[HSE03] ZrSnO4 [C2]: computed VBM–CBM gap = 4.01 eV